DFT results

| Crystal | Space group | Method | Remark | Result |
|---|---|---|---|---|
| CsHgBrCl2 | P2_1/m | PBEsol+D3(BJ) | doubtful | mh* (harmonic average over directions) 1.811 m_e |
| Cu2InScSe3S | P1 | PET-MAD-S 1.6 (machine-learned potential) | - | average volume per atom 23.4 Å^3/atom |